Computed values

When FeZn7 (Fm-3m) is calculated with r2SCAN meta-GGA (remark: metallic, and in good metals electrons carry most of the heat), the Pugh's ratio B/G is 2.60, the P-wave velocity V$_{P}$ is 4.42 km s⁻¹, the transverse elastic wave velocity v$_{t}$ is 2.23 km s⁻¹, the average elastic wave velocity v$_{m}$ is 2.50 km s⁻¹, the θ$_{D}$ is 312 K and the κ$_{min}$ is 0.87 W/mK.
We ran r²SCAN+rVV10 on Cu3TaTe2Se2 (Cmm2) and found that its conduction-band density-of-states effective mass is 1.4 m₀, its CB effective density of states at 300 K is 4.3e+19 per cm³, its energy offset of the second conduction band from the first is 0.46 eV, its hole mass is 0.52 m₀, its valence-band density-of-states effective mass is 0.52 m₀ and its effective density of states at the valence band edge at 300 K is 9.5e+18 per cm³.
We ran r²SCAN+U shifted to the HSE06 gap on monoclinic SrCa$_{3}$V$_{4}$O$_{12}$ (Pm, monoclinic) and found that its calculated excess of the optical onset over the energy gap is 0.23 eV, its direct absorption onset at α = 10 μm⁻¹ is 2.60 eV, its α at 589 nm (direct transitions only) is 6.7 per μm and its η$_{max}$ of an ideal 0.5 μm thick solar cell (direct transitions only) is 21.6 %.
When orthorhombic SrNp$_{2}$F$_{11}$ (Ibam, orthorhombic) is calculated with HSE06 hybrid DFT, the calculated minimum direct energy gap is 0.36 eV.
When hexagonal Hf$_{3}$Rh$_{2}$PdAl$_{3}$ (P$\bar{6}$2m, hexagonal) is calculated with r2SCAN meta-GGA (remark: metallic, and in good metals electrons carry most of the heat), the Pugh's ratio B/G is 3.17, the P-wave velocity V$_{P}$ is 4.78 km s⁻¹, the transverse elastic wave velocity v$_{t}$ is 2.25 km s⁻¹, the average elastic wave velocity v$_{m}$ is 2.53 km s⁻¹, the θ$_{D}$ is 294 K and the κ$_{min}$ is 0.78 W/mK.
When monoclinic C$_{2}$H$_{2}$N$_{8}$O$_{3}$Pb (C2/c, monoclinic) is calculated with r²SCAN+rVV10, the hole effective mass m$_{h}$* at 10° from the (100) normal is 2.3 m₀, the m$_{h}$* (∥ b) is 6.1 m₀ and the valence-band hole effective mass at an angle of 10° to c is 19 m₀.
We ran r2SCAN meta-GGA on tetragonal Y$_{2}$Pt$_{4}$ZnSi$_{3}$ (P$\bar{4}$m2, tetragonal) and found that its Drude plasma energy ħΩ_p is 4.61 eV, its rms band velocity at the Fermi level is 5.69 ×10⁵ m/s, its ρλ is 13.4 ×10⁻¹⁶ Ω m², its minimum plasma frequency is 3.20 eV, its maximum plasma frequency is 5.18 eV and its ρ × λ (best axis) is 10.6 ×10⁻¹⁶ Ω m².
When orthorhombic BaCuF$_{5}$ (Immm, orthorhombic) is calculated with r2SCAN meta-GGA, the effective mass of electrons is 4.90 m₀.
When TaNbO4 (P2/c) is calculated with r2SCAN meta-GGA, the D(E$_{F}$) with spin-orbit interaction is 0.12 per eV per atom and the E$_{coh}$ (SOC) is 7.01 eV/atom.
When orthorhombic Nb$_{3}$NiC (Cmcm, orthorhombic) is calculated with r2SCAN meta-GGA, the CIELAB lightness is 78, the color coordinate a* is 4, the CIELAB b* is 5 and the C* (CIELAB color) is 6.
When orthorhombic Sr$_{2}$VMoO$_{6}$ (Pmmm, orthorhombic) is calculated with r²SCAN+U, the net spin moment is 0.00 μB/atom.
We ran r2SCAN meta-GGA on hexagonal CaPd$_{3}$Cu$_{2}$ (P6/mmm, hexagonal) and found that its Drude plasma energy ħΩ_p is 4.43 eV, its rms band velocity at the Fermi level is 6.04 ×10⁵ m/s, its ρλ is 15.9 ×10⁻¹⁶ Ω m², its minimum plasma frequency is 4.20 eV, its maximum plasma frequency is 4.86 eV and its ρ × λ (best axis) is 15.8 ×10⁻¹⁶ Ω m².
When trigonal CsMnPuI$_{6}$ (P312, trigonal) is calculated with HSE06 hybrid DFT, the calculated minimum direct energy gap is 2.90 eV.
We ran r2SCAN meta-GGA on orthorhombic Li$_{2}$GeSeS$_{2}$ (Cmc2$_{1}$, orthorhombic) and found that its m$_{e}$* along c is 0.64 m₀, its effective electron mass in the a direction is 0.82 m₀ and its electron effective mass m$_{e}$* along the b direction is 1.0 m₀.
When monoclinic Rb$_{2}$Li$_{2}$CeO$_{4}$ (C2/m, monoclinic) is calculated with HSE06 hybrid DFT, the calculated minimum direct energy gap is 4.29 eV and the calculated E$_{g}$^SOC is 4.19 eV.
When filled skutterudite BaIr$_{4}$As$_{12}$ is calculated with r2SCAN meta-GGA, the occupation n_5p per Ba atom is 5.9, the barium 5p band centre (filled states only, Fermi level at zero) is -14.52 eV, the occupation n_5d per Ir atom is 7.8, the iridium 5d band centre (filled states only, Fermi level at zero) is -4.28 eV, the occupation n_4s per As atom is 1.7 and the arsenic 4s band centre (filled states only, Fermi level at zero) is -12.33 eV.
We ran r2SCAN meta-GGA on hexagonal Y$_{10}$Ge$_{3}$Te$_{3}$ (P$\bar{6}$2m, hexagonal) and found that its D(E$_{F}$) with spin-orbit interaction is 0.54 per eV per atom.
We ran r2SCAN meta-GGA on orthorhombic Ta$_{6}$WFe$_{5}$ (Cmmm, orthorhombic) and found that its V$_{zz}$(W) is 2.33 ×10²¹ V/m² and its electric field gradient asymmetry η at the tungsten nucleus is 0.22.
We ran r2SCAN meta-GGA on cubic Gd$_{3}$In (Pm$\bar{3}$m, cubic) and found that its occupation n_5p per In atom is 2.5 and its indium 5p band centre (filled states only, Fermi level at zero) is -1.33 eV.
We ran r2SCAN meta-GGA on tetragonal SrY$_{2}$Ag$_{2}$ (P4/mbm, tetragonal) and found that its CIELAB lightness is 80, its color coordinate a* is -1, its CIELAB b* is 9 and its C* (CIELAB color) is 9.
When monoclinic Y$_{6}$GeSb$_{3}$Se$_{2}$ (C2/m, monoclinic) is calculated with r²SCAN+rVV10, the occupation n_4d per Y atom is 2.0, the yttrium 4d band centre (filled states only, Fermi level at zero) is -3.10 eV, the occupation n_4s per Ge atom is 1.4, the germanium 4s band centre (filled states only, Fermi level at zero) is -8.36 eV, the occupation n_4p per Ge atom is 3.3 and the germanium 4p band centre (filled states only, Fermi level at zero) is -1.93 eV.
When In$_{3}$K$_{2}$RbF$_{12}$ (R-3m, #166) is calculated with r2SCAN meta-GGA, the valence-band hole effective mass within the ab plane is 24 m₀ and the m*$_{h}$,∥c is 14 m₀.
When CaAgSn2 (Cmcm) is calculated with r2SCAN meta-GGA, the average partial charge on calcium by Bader partitioning is 1.44 e, the average partial charge on silver by Bader partitioning is -0.63 e and the average partial charge on tin by Bader partitioning is -0.40 e.
When monoclinic YSc$_{2}$HfAs$_{4}$ (P2/m, monoclinic) is calculated with r2SCAN meta-GGA, the D(E$_{F}$) with spin-orbit interaction is 0.22 per eV per atom.
We ran r2SCAN meta-GGA on Rb2BO3 (P63/mmc) and found that its valence-band hole effective mass within the ab plane is 6.4 m₀.
When monoclinic Rb$_{2}$Tl$_{2}$PdO$_{6}$ (C2/m, monoclinic) is calculated with r²SCAN+SOC, the band gap E$_{g}$ including spin-orbit coupling (r2SCAN) is 1.89 eV.
When cubic Rh$_{2}$CrGe (Fm$\bar{3}$m, cubic) is calculated with r²SCAN+SOC, the rhodium orbital moment m$_{orb}$ for S ∥ a is -0.005 μ_B and the chromium orbital moment m$_{orb}$ for S ∥ a is 0.011 μ_B.
We ran r²SCAN+rVV10 on monoclinic K$_{3}$Pr$_{2}$AcSe$_{6}$ (C2/m, monoclinic) and found that its electron effective mass m$_{e}$* along the b direction is 0.48 m₀, its m$_{e}$* at 8° from a is 0.52 m₀ and its electron effective mass at 8° from the normal to the ab plane is 0.70 m₀.
We ran r2SCAN meta-GGA on orthorhombic Fe$_{3}$Co (Cmcm, orthorhombic) and found that its ε$_{1}$ at 633 nm is -1.4 and its imaginary part of the dielectric function at 633 nm is 20.
When Tb4Si3S12 (P21/c) is calculated with HSE06 hybrid DFT (remark: 4f levels left out), the calculated minimum direct energy gap is 3.38 eV.
When tetragonal LaRu$_{2}$As$_{2}$ (I4/mmm, tetragonal) is calculated with r2SCAN meta-GGA, the bare conduction-electron plasma energy E$_{p}$ is 4.18 eV, the minimum Drude plasma frequency over polarization directions is 3.46 eV, the energy of the lowest-lying plasmon is 15.55 eV, the opaque-surface solar absorptance α$_{sol}$ is 50 %, the visible light transmittance of a 10 nm film is 23 % and the energy width ΔE of the hyperbolic window is 0.00 eV.
We ran r2SCAN meta-GGA on rhombohedral Y$_{8}$P$_{3}$NS$_{4}$ (R$\bar{3}$m, rhombohedral) and found that its mean atoms-in-molecules (AIM) basin volume for Y is 15.0 Å³, its mean atoms-in-molecules (AIM) basin volume for P is 28.9 Å³, its mean atoms-in-molecules (AIM) basin volume for N is 19.6 Å³ and its mean atoms-in-molecules (AIM) basin volume for S is 27.7 Å³.